Calculated properties

Crystal & Case & Functional & Remark & Initial-state adsorption energy E_ads (negative values indicate binding) [eV] & ΔE_rxn (separated reactants → product) [eV] & Lowest reaction energy found among the sites, separated reactants to product [eV] \\
\hline
OH-terminated α-cristobalite SiO2(101) (4.9 single silanols/nm²) & etch step (*O)2SiF2 + HF(g) → (*O)SiF3 + *OH (HF breaking the Si-O back bond; once the site has reacted with 1 HF), 1.63 nm^2 surface supercell & r²SCAN+rVV10 & not checked against measurements & -0.67 & -0.33 & -0.50 \\